Task: estimate the HSE06 result for C on O's site near the interface of amorphous HfO2 on amorphous In3GaZn2O8 (6.4 Å into the amorphous In3GaZn2O8 from interface 2) (remark: one site in one model; one charge is only metastable; includes a wider rearrangement of the stack; this method missed its lab check).
Answer: trap energy ET − EV for the +6/+5 transition, with respect to the a-In3GaZn2O8 valence band 4.13 eV

Q: What does r2SCAN molecular dynamics give for the recoil ejection of F from the surface of (100)-oriented aluminum with 9.4 × 10¹⁴ fluorine atoms/cm² added to its bare surface (kick along the outward normal to the F atom, which has 1 F-Al bond to the surface and is outermost, 1.27 nm² cell at 0 K) (remark: not checked against measurements)?
A: The estimated kinetic energy remaining in the outward motion of F once free of the surface, given a recoil of 8.417 eV is 0.15 eV and the estimated kinetic energy remaining in the outward motion of F once free of the surface, given a recoil of 10.33 eV is 2.47 eV.

Task: estimate the PBEsol on HSE06 geometries result for Mg on C's site next to Sn on C's site in C (space group Fd-3m) (charge +1, spin 1/2, about Cs symmetry, nucleus: C with 3 C at 1.49 to 1.61 Å, 1 Mg at 1.85 Å and 1 Sn at 2.31 Å, 3.09 Å from the atom with the most spin).
Answer: isotropic HFCC for ¹³C -3.42 MHz, b(¹³C) (where A∥ = a + 2b) 0.04 MHz and Voronoi spin population of the atom 0.002 electrons

Q: What does ωB97X-D3(BJ) give for the transition state of the gas-phase protolysis Sc(N(CH3)2)3 + N2H4 → Sc(N(CH3)2)2(NH2NH) + HN(CH3)2 (singlet path)?
A: The d(H–N) of the forming bond is 1.38 Å and the MBO(H···N) for the bond being formed is 0.38.

Task: estimate the HSE06 result for H interstitial in amorphous In-Ga-O (In:Ga = 1:1) (180-atom sample no. 1, Fermi level at the conduction band minimum, against ½H2) (remark: a learned potential made the glass; the activation energy is too high, to judge by measurements).
Answer: sum of the lowest formation energy and the long-range migration barrier, charge +1 0.13 eV

Task: estimate the r2SCAN result for the point defect Pd(Ga) in CuAu-I ordered GaInAs2 (space group P-4m2) (an ordered alloy, in its lowest form at each charge) (remark: the spin is unsure; one charge would lose its carrier to a band; not checked against measurements).
Answer: ε(1+/0) − Ev -0.03 eV, linear pressure coefficient of ε(+1/0) − E_VBM -5 meV/GPa and d[EC − ε(+1/0)]/dP 101 meV/GPa

Task: estimate the PBEsol on r2SCAN+rVV10 geometries result for Zn/Ta co-substituted anatase TiO2 with 4 Zn and 8 Ta on the Ti sublattice per 12 f.u. (lowest arrangement found, stress-free, space group P-1, the ideal anatase cell's axes a ≤ b) (remark: not checked against measurements).
Answer: mean O Born charge Z* parallel to a -2.63 e, average Z*bb(O) -2.78 e and mean Born effective charge Z*cc of O -2.43 e

Q: What does r2SCAN give for WC (space group P-6m2) (WC-type structure, in compression along [2-1-10], other stresses relaxed)?
A: The W-C bond length (most elongated or least shortened bond) under a compressive strain of 10% is 2.144 Å, the W-C bond length (most elongated or least shortened bond) under a compressive strain of 12% is 2.137 Å, the W-C bond length (most elongated or least shortened bond) under a compressive strain of 14% is 2.130 Å, the W-C bond length (most elongated or least shortened bond) under a compressive strain of 16% is 2.125 Å, the W-C bond length (most elongated or least shortened bond) under a compressive strain of 18% is 2.130 Å and the W-C bond length (most elongated or least shortened bond) under a compressive strain of 20% is 2.150 Å.

Q: What does PBEsol ΔSCF on r2SCAN+rVV10 geometries give for a surface Si atom (bonded to 4 Ni and Si, and to F of the adsorbate; 0.1 Å above the adsorbate-free surface's top heavy atom; one of 2 alike) beside reacted SF4 (split into F2S (on Ni) and 2 × F (on Si)) on NiSi(010) (clean surface, Pnma indexing, b = shortest axis) (coverage 0.89 per nm²) (remark: its lab check passed, but had no case like this; the thin slab distorts; the surface is metastable, as it has a lower form; other products may be lower)?
A: The binding energy of the Si 2p3/2 photoemission line (zero at the Fermi level, calibrated using one measured line) is 100.20 eV and the Si 2p3/2 binding energy shift relative to the substrate peak is 0.43 eV.

Task: estimate the B3LYP-D4/C-PCM result for the second intermediate in the aqueous cleavage of the Ge-Si bond of Ge(OH)-Si at a corner of a ten-atom cage cut from silicon and capped with H, as on a (111) face, with Si elsewhere (a cluster model of SiGe) by OH⁻ (3 further explicit waters, etchant at 1 mol/L, associative path; at this point: with the bond broken and a new group on the center).
Answer: length of the Ge–Si bond to the leaving group 3.039 Å

Q: What does r2SCAN on HSE06 geometries give for the In(Ga)–Ca(Ga) pair in monoclinic Ga2O3 (charge 0, spin 1/2, on the Ga site with 6 O at a mean 2.00 Å and the Ga site with 6 O at a mean 2.00 Å, about C1 symmetry, nucleus: Ga with 6 O at 1.94 to 2.08 Å, 4.39 Å from the atom with the most spin) (remark: the isotropic part lacks core polarization; in a test radical the isotropic part was over 25% off the all-electron value)?
A: The gallium-69 contact hyperfine constant is -14.1 MHz and the ⁶⁹Ga anisotropic hyperfine parameter b (A∥ = a + 2b) is 0.83 MHz.

Task: estimate the HSE06//r2SCAN+rVV10 result for a single Fe atom adsorbed on monolayer 1T-HfS2 (remark: the same calculation in r2SCAN+rVV10 missed its lab check on barriers; the program warned about an electronic state; may depend on the cell and k-mesh; assumes that the spin changes freely along the path).
Answer: lowest hopping diffusion barrier 0.779 eV

Task: estimate the HISS result for vanadium at the Al position in α-Al2O3 (net spin 2 μB at charge 0 and 3 μB at charge -1) (remark: such barriers missed their lab check, and real ones can be far lower).
Answer: classical e⁻ capture barrier (CCD curve crossing, q_initial = 0) 1.46 eV and Marcus-theory energy barrier to electron capture, initial charge 0 1.43 eV

Q: What does PBEsol + harmonic transition-state theory on rescaled r2SCAN geometries and vibrations give for P diffusing interstitially in cubic AlCo (space group Pm-3m) (under 1 bar each of PH3 and H2, as if the solution stayed dilute and no compound formed) (remark: not checked against measurements; run without spin, though r2SCAN would give the crystal moments; the small cell strains the interstitial, raising its energy; the small cell strains the saddle, raising its energy)?
A: The log₁₀[Φ/(atoms m⁻¹ s⁻¹)] at 100 °C is -52.0, the log₁₀[Φ/(atoms m⁻¹ s⁻¹)] at 400 °C is -18.6 and the log₁₀[Φ/(atoms m⁻¹ s⁻¹)] at 800 °C is -3.1.

Task: estimate the r2SCAN result for Pb-substituted 3C-SiC (F-43m) at a doping level of 1.5×10²¹ atoms/cm³ (3.12% of C lattice positions) (periodic array of neutral dopants, at the undoped r2SCAN lattice) (remark: not checked against measurements).
Answer: average relative lattice constant change expected on relaxing the supercell 1.280 %, Δa/a per unit doping concentration 8.47 Å3 and calculated shift in band-gap energy when only the dopants' lattice strain is included 0.025 eV

Q: What does rev-vdW-DF2 give for the reaction SiH2OC(CH3)(CHC(CH3)(O))* → acac* + SiH2* on Ru(10-11) (acac: acetylacetonate) (remark: the barrier may be too low, as DFT didn't follow the whole path)?
A: The zero-point energy correction to the forward activation energy is -0.03 eV.

Task: estimate the RPBE ΔSCF on r2SCAN+rVV10 geometries result for a Cl atom (bonded to Ir of the surface) of reacted SOCl2 (split into ClOS (on Ir and O) and Cl (on Ir)) on Ir(111)-(2×2)-O (θ = 1/4, fcc sites) (coverage 0.98 per nm²) (remark: other products may be lower).
Answer: binding energy of the Cl 2p3/2 photoemission line (zero at the Fermi level, calibrated using one measured line) 197.62 eV

Task: estimate the PBEsol result for the band of the bend of OH bonded to Si (mixed with the motion of the slab's own bonds; the lower in wavenumber of 2 such; one mode per cell) at the reacting site after the step O-HfBr3* + NH3 → O-HfBr2(NH2)* + HBr (earlier: HfBr4 binds at O-H and loses Br as HBr) on SiO2(101) (α-cristobalite, 4.9 single silanols/nm²) (1.6 nm² cell) (remark: not checked against measurements; another conformer than in r2SCAN+rVV10; the product may have lower forms; less sure, as it couples to atoms that were held; rough, from few k-points).
Answer: IR band intensity per simulation cell (sum over both field directions parallel to the surface) 6.1 km/mol

Q: What does HSE06 give for C on O's site near the interface of amorphous SiO2 on β-Ga2O3(-201) (3.2 Å into the β-Ga2O3 from interface 1) (remark: one site in one model; shallow levels aren't counted; includes a wider rearrangement of the stack; its depth differs with its charge)?
A: The stable charge with the Fermi level at the VBM of β-Ga2O3 is 6 e and the stable defect charge with Fermi energy at the conduction band bottom of β-Ga2O3 is -2 e.

Task: estimate the HSE06 result for an Al atom (bonded to 4 O at 1.71 to 1.72 Å; 2.2 Å from the defect's centre; 1.5 Å into the amorphous Al2O3 from the interface) at an O vacancy (charge +2; 2.0 Å into the amorphous Al2O3 from the interface) in a stack of ZrO2 on Al2O3 (both amorphous) (remark: one small model of the interface; includes a wider rearrangement of the stack).
Answer: Al IAO charge (ground state) 1.30 e

Q: What does PBEsol give for the band of the bend of SiH bonded to Ge and two Si (2 modes per cell) at the reacting site after the step AsH3(g) → AsH2* + H* (at two bonded surface atoms (bare Ge and bare Ge)) on H/Si(110) (H-capped everywhere but the reacting site) (1.3 nm² cell) (remark: not checked against measurements; the product may have lower forms)?
A: The out-of-plane IR intensity per cell is 1.0 km/mol.

Task: estimate the r2SCAN result for a Ga atom (bonded to 3 O; to 4 O without the defect; 1.26 Å from the defect) at an O vacancy with one H 4.0 Å away (charge -1; as H on metal; the missing O was bonded to 2 Ga and 2 Zn; the metals nearest to the vacant site are Ga at 1.3 Å, Zn at 1.8 Å, Zn at 2.0 Å, Zn at 3.1 Å and Ga at 3.6 Å) in non-crystalline In–Ga–Zn oxide with [In]:[Ga]:[Zn] = 1:3:6 (remark: such values missed their lab check; a learned potential made the glass; metals trap two of the electrons, and in HSE06 such forms are almost never as stable as charge +1; includes a lasting rearrangement of the glass).
Answer: ⁷¹Ga quadrupole coupling C_Q (eQV_zz/h) -31.0 MHz and asymmetry parameter of the nuclear quadrupole interaction 0.41

Q: What does r2SCAN molecular dynamics give for one impact of a neutral 25 eV Cl atom on fluorinated monoclinic HfO2(-111), with 18.3 F per nm² (incident along the normal, aimed at a point 0.1 Å from the highest Hf atom, on a line that passes 0.54 Å from F 1.8 Å above the top and 0.10 Å from Hf at the top, slab at 0 K, depths below the host's highest atom, negative above it) (remark: one trajectory, not a mean)?
A: The projectile kinetic energy at 35 fs is 6.05 eV, the projectile kinetic energy at 48.3 fs is 3.41 eV, the projectile kinetic energy at 79.5 fs is 2.08 eV, the projectile kinetic energy at 123.1 fs is 1.28 eV, the projectile kinetic energy at 149 fs is 1.11 eV and the projectile kinetic energy at 221 fs is 0.17 eV.

Task: estimate the harmonic transition-state theory on rev-vdW-DF2 result for Si2H6* → SiH3SiH2* + H* on the Si-terminated Mo3Si(110) surface with 3.7 PF3/nm² preadsorbed (1.35 nm² cell) (remark: this method missed its lab check on clean surfaces' barriers; the layer rearranges into a higher form than its reference, and a lower one may exist).
Answer: decadic logarithm of the forward rate coefficient in s⁻¹ at 200 °C 12.4, decadic logarithm of the forward rate coefficient in s⁻¹ at 300 °C 12.6, decadic logarithm of the forward rate coefficient in s⁻¹ at 400 °C 12.7, log10 of the site-normalized backward rate constant in s⁻¹ at unit coverages, 300 °C 8.4 and log10 of the unblocked reaction probability per gas-surface encounter at 300 °C (no blocking by the layer) 0.0

Q: What does HSE06 give for a Si vacancy near the interface of SiO2 on 4H-SiC(1-100) (5.6 Å into the 4H-SiC from interface 2, at a site bonded to 4 C) (remark: one site in one model; the defect moves or rebonds away from this site)?
A: The total spin moment in charge state 0 is 2 Bohr magnetons, the closest C–C distance across the vacancy at charge 0 is 1.56 Å and the largest atomic Hirshfeld spin population, on C, charge state 0 is 0.48 Bohr magnetons.

Task: estimate the ωB97M-V on a saddle from the learned potential OrbMol-v2 result for the gas-phase protolysis Rh(hfac)(CO)2 + (CH3)2NNH2 → Rh(CH3N(CH3)NH)(CO)2 + Hhfac (Hhfac: hexafluoroacetylacetone (enol), hfac: hexafluoroacetylacetonate) (remark: not checked against measurements; DFT didn't confirm this saddle).
Answer: TS electronic energy relative to the isolated reactants (singlet surface, step 2 of 2) 24.6 kJ mol⁻¹

Task: estimate the LAK on r2SCAN geometries result for a Zn atom (neighbours O at 1.89, 1.91, 1.91 and 2.47 Å; nearest metal Ga at 2.92 Å; 4.52 Å from the defect) at an O vacancy holding one H (charge 0; as H on metal; the missing O was bonded to 3 In and 1 Zn; nearest metals Zn at 1.8 Å, In at 2.2 Å, In at 2.4 Å, In at 2.6 Å and Zn at 3.0 Å) in InGaZnO4 (amorphous) (remark: a learned potential made the glass; it may ionize in a larger cell; this form is never the stable one in HSE06).
Answer: s-orbital spin population in the atom's PAW sphere 0.002 electrons, spin-up minus spin-down p occupancy of the atom's PAW sphere 0.009 electrons and d spin density integrated over the atom's PAW sphere 0.011 electrons

Q: What does r2SCAN+rVV10 give for a vacuum-separated ZrO2 (011) slab containing 7 cation planes and constructed from the nonpolar orthorhombic structure (space group Pbcn) (indexed on a 5.0 × 5.6 × 5.2 Å cell, bare) (remark: not checked against measurements; the Pbcn crystal isn't quite a minimum; it may have no barrier to the lower form; only metastable)?
A: The surface energy γ (mean of both faces) is 1.88 J/m^2 and the E_rel with respect to the lowest minimum located for this film is 28 meV per cation.

Task: estimate the r2SCAN result for an O atom (bonded to 1 In and 3 Zn; 2.89 Å from the defect) at an O vacancy holding one H (charge -1; as H on metal; the missing O was bonded to 1 In and 2 Zn; nearest metals Zn at 1.9 Å, Zn at 2.0 Å, In at 2.4 Å, In at 2.7 Å and Zn at 2.8 Å) in non-crystalline In–Ga–Zn oxide with [In]:[Ga]:[Zn] = 5:1:6 (remark: such values missed their lab check; a learned potential made the glass; metals trap two of the electrons, and in HSE06 such forms are almost never as stable as charge +1).
Answer: electric quadrupole coupling constant C_Q of the O-17 nucleus -2.01 MHz and asymmetry parameter of the nuclear quadrupole interaction 0.82

Q: What does HSE06 give for Al on Ge's site next to N on Ge's site in diamond-cubic Ge (space group Fd-3m) (net spin 1 μB at charge -1 and 0 μB at charge -2) (remark: one charge is never the lowest (negative U); the carrier changes its orbital on the way; such barriers missed their lab check, and real ones can be far lower)?
A: The classical e⁻ capture barrier (CCD curve crossing, q_initial = -1) is 0.00 eV, the Marcus-theory energy barrier to electron capture, initial charge -1 is 0.00 eV and the Marcus barrier height for hole trapping at the defect with charge -2 is 0.03 eV.

Q: What does LDA on r2SCAN+rVV10 geometries give for N in place of O at the 180° domain wall on (010) in polar orthorhombic (Pca21) HfO2 (with the tetragonal pattern kept and the polar layers in register, at +1% biaxial strain across the polar axis, charge -1, defect at (0.25, 0.75, 0.25) of the non-polar parent's cell, 3-fold O site, one defect per 53 Å² of wall, wall moving with oxygen staying in its cation tetrahedron) (remark: not checked against measurements; may be far too low, as this method favours a form midway through the step)?
A: The domain-wall motion barrier without the defect, for the same wall area is 0.255 eV.

Q: What does harmonic transition-state theory on r2SCAN+rVV10//rev-vdW-DF2 give for the reaction Ti(CH2)(CH3)* → Ti(CH3)* + CH2* on Si/Ti-terminated Ti5Si3(0001) (remark: the same calculation in rev-vdW-DF2 missed its lab check on barriers; run without spin, with rev-vdW-DF2's change with spin added; the program warned about an electronic state)?
A: The decadic logarithm of the forward rate coefficient in s⁻¹ at 200 °C is 12.4, the decadic logarithm of the forward rate coefficient in s⁻¹ at 300 °C is 12.5, the decadic logarithm of the forward rate coefficient in s⁻¹ at 400 °C is 12.6 and the log10 of the site-normalized backward rate constant in s⁻¹ at unit coverages, 300 °C is 9.5.